With LAK on r2SCAN geometries, we obtain for a Zn atom (with a share of the trapped electrons; neighbours O at 1.94, 1.96 and 2.09 Å; nearest metal In at 2.66 Å; 1.96 Å from the defect) at an O vacancy (charge 0; the missing O was bonded to 1 In, 2 Ga and 1 Zn; nearest metals In at 1.6 Å, Zn at 2.0 Å, Ga at 2.3 Å, Ga at 2.5 Å and Ga at 2.8 Å) in InGaZnO₄ in the amorphous state (remark: such values missed their lab check; a learned potential made the glass) a nuclear quadrupole coupling constant C_Q of ⁶⁷Zn of 12.7 MHz and an electric field gradient asymmetry parameter of 0.71.
Calculations on a Zn atom (bonded to 4 O; 3.56 Å from the defect) at an O vacancy holding one H (charge -1; as H on metal; the missing O was bonded to 4 Zn; nearest metals Zn at 1.1 Å, Zn at 1.6 Å, Zn at 2.2 Å, Zn at 3.2 Å and Zn at 3.3 Å) in a-InGaZnO (In:Ga:Zn = 1:1:4) with HSE06 on r2SCAN geometries (remark: such values missed their lab check; a learned potential made the glass; metals trap two of the electrons, and in HSE06 such forms are almost never as stable as charge +1; includes a lasting rearrangement of the glass; the sign means little, as η is near 1) yield a nuclear quadrupole coupling constant C_Q of ⁶⁷Zn of -13.8 MHz.
With DFT (r2SCAN), we obtain for a Zn atom (bonded to 3 O; to 4 O without the defect; 2.32 Å from the defect) at an O vacancy holding one H (charge +1; as H on metal; the missing O was bonded to 1 Ga and 2 Zn; nearest metals Ga at 1.8 Å, Zn at 2.0 Å, Zn at 2.3 Å, Zn at 2.9 Å and Zn at 3.2 Å) in a-InGaZnO (In:Ga:Zn = 5:1:3) (remark: such values missed their lab check; a learned potential made the glass) a nuclear quadrupole coupling constant C_Q of ⁶⁷Zn of 46.5 MHz and an electric field gradient asymmetry parameter of 0.67.
Calculations on a Zn atom (bonded to 4 O at 1.91 to 2.07 Å) in amorphous ternary oxide containing gallium and zinc in a mole ratio of 1 to 5 (defect-free, quenched sample 2) with r2SCAN with semicore states (remark: such values missed their lab check; a learned potential made the glass) yield a nuclear quadrupole coupling constant C_Q of ⁶⁷Zn of -21.7 MHz.